Computed values

GGA-PBEsol predicts that the (010) La3Co2Ge4 surface in C2/m (6.2 Å film) has a work function of 3.3 eV.
r²SCAN predicts that Sr3Bi2 in R-3c has a hole mass (harmonic mean over directions) of 0.347 m_e.
HSE06 predicts that Pb substituting for Tl (6-fold site) in Nb2Tl5S4Cl9 in Immm (1 in 10) has a calculated widest gap near the Fermi level of 2.373 eV and a calculated gap between filled and empty levels of 0.000 eV.
GGA-PBEsol gives a N atom occupying an O lattice site (NO) in a sheet of MoTlOCl4 (1 in 4) an ionization potential of 6.0 eV.